First-principles data

Formula & Space group & Case & Method & Result \\
\hline
Ag & Fm-3m & In-Pt pair (In on Ag's site and Pt on Ag's site), 108-site supercell, 2.78 Å apart, on lattice sites 2.90 Å apart, sharing 4 host neighbours & r2SCAN meta-GGA & excess relaxation volume of the pair over the two separated defects combined 0.3 Å3; largest displacement among the host lattice atoms 0.05 Å; q_Bader(In) 0.55 e; d_min(In-Ag) 2.91 Å; offset Δr(In) from the lattice site 0.09 Å; q_Bader(Pt) -0.59 e \\
copper (Cu) & #225 & pair of substitutional silicon (replacing copper) and interstitial boron atoms, 108-atom host supercell, defects separated by 1.97 Å, no host atom adjacent to both, 5 copper atoms next to the boron & r2SCAN meta-GGA & excess relaxation volume of the pair over the two separated defects combined 0.8 Å3; largest displacement among the host lattice atoms 0.18 Å; q_Bader(Si) 0.64 e; d_min(Si-Cu) 2.35 Å; offset Δr(Si) from the lattice site 0.38 Å; q_Bader(B) -0.78 e \\
aluminium (Al) & #225 & F-O complex (off-center substitutional F at the Al site, interstitial O), cell with 108 lattice sites, solute–solute distance 2.66 Å, 1 bridging host atom, F 3-fold and O 4-fold coordinated to Al & r2SCAN meta-GGA & excess relaxation volume of the pair over the two separated defects combined 1.4 Å3; largest displacement among the host lattice atoms 0.35 Å; q_Bader(F) -1.03 e; d_min(F-Al) 1.88 Å; offset Δr(F) from the lattice site 1.74 Å; q_Bader(O) -1.85 e \\
copper dialuminide (CuAl2) & #140 & interstitial-interstitial H–N complex, solutes separated by 4.45 Å in a θ-phase supercell of 96 sites, no host atom adjacent to both, 2 Al next to H and 4 Al next to N & r2SCAN meta-GGA & excess relaxation volume of the pair over the two separated defects combined 0.2 Å3; largest displacement among the host lattice atoms 0.29 Å; q_Bader(H) -0.90 e; d_min(H-Al) 1.64 Å; q_Bader(N) -2.41 e; d_min(N-Al) 1.89 Å \\
iridium (Ir) & #225 & H-O pair, with H interstitial and O substituting off-center for Ir,, supercell of 108 sites, d(H–O) = 2.13 Å, no host neighbors in common, CN(H–Ir) = 2, CN(O–Ir) = 3 & r2SCAN meta-GGA & excess relaxation volume of the pair over the two separated defects combined -0.5 Å3; largest displacement among the host lattice atoms 0.13 Å; q_Bader(H) 0.02 e; d_min(H-Ir) 1.80 Å; q_Bader(O) -0.80 e; d_min(O-Ir) 1.99 Å \\
elemental ruthenium (Ru) & #194 & pair of substitutional aluminum (replacing ruthenium) and interstitial carbon atoms, 96-site cell, d_pair = 2.07 Å, 2 host neighbors in common, CN(C–Ru) = 5 & r2SCAN meta-GGA & excess relaxation volume of the pair over the two separated defects combined -0.7 Å3; largest displacement among the host lattice atoms 0.11 Å; q_Bader(Al) 2.09 e; d_min(Al-Ru) 2.56 Å; offset Δr(Al) from the lattice site 0.16 Å; q_Bader(C) -1.12 e \\
cobalt metal (Co) & #225 & complex formed by two interstitial oxygen atoms, 108 host sites per supercell, solute spacing 2.46 Å, CN = 6 (Co) for each O, 2 host atoms common to both coordination shells, parallel spins (↑↑) & r2SCAN meta-GGA & excess relaxation volume of the pair over the two separated defects combined -0.3 Å3; largest displacement among the host lattice atoms 0.28 Å; q_Bader(O) -1.17 e; d_min(O-Co) 1.93 Å \\
NiAl & Pm-3m & C-C pair (C off-centre on a vacant Ni site), CsCl type structure, 108-site supercell, 3.18 Å apart, on lattice sites 2.86 Å apart, sharing 1 host neighbour, each C beside 1 Ni and 4 Al & r2SCAN meta-GGA & excess relaxation volume of the pair over the two separated defects combined -0.3 Å3; largest displacement among the host lattice atoms 0.23 Å; q_Bader(C) -2.47 e; d_min(C-Ni) 1.96 Å; offset Δr(C) from the lattice site 1.13 Å \\